Within DFT (r2SCAN), a (010)-oriented surface of Rb2Pd3Se4 in Fddd (8.3 Å film) is found to have a surface energy of 0.79 J m⁻². A (001)-oriented surface of cadmium dichloride in Pnnm (5.8 Å film) was studied in DFT (LDA) (remark: doubtful: it includes the strain energy of another functional's geometry), where its surface energy equals 0.48 J m⁻². Within DFT (PBE), the (100) surface of matlockite-type BaFCl in P4/nmm (4.4 Å film) is found to have a surface energy of 0.27 J m⁻². A (100)-oriented surface of GaAl2As3 in I-4m2 (8.0 Å film) was studied in r²SCAN+D3(BJ) (remark: doubtful: it includes the strain energy of another functional's geometry), where its surface energy equals 0.95 J m⁻². Within DFT (PBE), a (100)-oriented surface of CoNi2Si6 in Immm (7.6 Å film) is found to have a surface energy of 1.36 J m⁻². Within rigid-ion Morse (force field), a (0001)-oriented surface of ilmenite-type magnesium metastannate (9.4 Å film) is found to have a surface energy of 0.99 J m⁻². Within SevenNet-0 (machine-learned potential), the (11-20) surface of CoZnOS in P3m1 (6.9 Å film) is found to have a surface energy of 0.32 J m⁻². Within MACE-MPA-0 (machine-learned potential), the (110) surface of HfWFe2 in P4/mmm (8.5 Å film) is found to have a surface energy of 2.15 J m⁻². Within DFT (PBE), a (001)-oriented surface of AuGa in Pnma (6.5 Å film) is found to have a surface energy of 0.68 J m⁻². Within PET-MAD-S 1.6 (machine-learned potential), a (010)-oriented surface of Pt3Ge in C2/m (11.7 Å film) is found to have a surface energy of 1.82 J m⁻². Within DFT (r2SCAN), a (110)-oriented surface of B2 SiCo (13.8 Å film) (remark: doubtful: it includes the strain energy of another functional's geometry) is found to have a surface energy of 1.11 J m⁻². A (010)-oriented surface of Ta3Ti in Cmmm (9.3 Å film) was studied in revPBE (remark: doubtful: it includes the strain energy of another functional's geometry), where its surface energy equals 2.13 J m⁻². The (001) surface of Ti2CN in Pmmn (6.0 Å film) was studied in DFT (PBE) (remark: doubtful: it includes the strain energy of another functional's geometry), where its surface energy equals 3.80 J m⁻². Within SevenNet-0 (machine-learned potential), a (100)-oriented surface of BiCuSeO in P4/nmm (3.9 Å film) is found to have a surface energy of 0.31 J m⁻². Within optB88-vdW, a (010)-oriented surface of TiPtSi in Pnma (7.6 Å film) (remark: doubtful: it includes the strain energy of another functional's geometry) is found to have a surface energy of 2.44 J m⁻². Within RPBE, a (0001)-oriented surface of hexagonal Ni3Sn (8.4 Å film) (remark: doubtful: it includes the strain energy of another functional's geometry) is found to have a surface energy of 1.09 J m⁻².